Simulation summary

Mg₂CdZn₅O₈ (R3m) by r2SCAN -> lattice constant a 3.252 Å, lattice constant c 64.49 Å
TaMoS3Se (Cm), Cl substituting for S (site 1 of 3), 1 in 18 by r²SCAN+D3(BJ) -> lattice constant a 12.44 Å, lattice constant b 3.285 Å, lattice constant c 5.696 Å, mean distance from the doped site to its 3 nearest neighbours 2.506 Å, change in volume per atom 0.189 %
delta-AuSn, yttrium at the tin position (Y_Sn), 12.5% Y doping by r2SCAN -> lattice constant a 4.365 Å, lattice constant c 5.594 Å, mean distance from the doped site to its 6 nearest neighbours 2.959 Å, change in volume per atom 0.810 %
Ta₂Ti₆Si₅Ge₃ (Pm), niobium at the tantalum position (Nb_Ta) (next to 3 Ge, 5 Si, 2 Ta and 2 Ti), on 1 of 4 sublattice sites by r2SCAN -> lattice constant a 8.753 Å, lattice constant b 3.609 Å, lattice constant c 8.770 Å, mean distance from the doped site to its 12 nearest neighbours 2.849 Å, change in volume per atom 0.027 %
YMn₆Ge₆ (P6/mmm), arsenic at the germanium position (As_Ge) (site 2 of 3), 16.7% As doping by r2SCAN -> lattice constant a 5.214 Å, lattice constant c 8.135 Å, mean distance from the doped site to its 6 nearest neighbours 2.508 Å, change in volume per atom 1.301 %
Mo (Im3̄m), substitutional rhodium (Rh_Mo), on 1 of 32 sublattice sites by r2SCAN -> lattice constant a 3.147 Å, mean distance from the doped site to its 8 nearest neighbours 2.765 Å, change in volume per atom -0.372 %
Sn₄Si₄C₅Ge₃ (P1) by PBEsol -> lattice constant a 3.571 Å, lattice constant b 6.400 Å, lattice constant c 12.07 Å
Ba2RuFeO6 (Fm-3m) by PBEsol (remark: not the ground state) -> lattice constant a 7.938 Å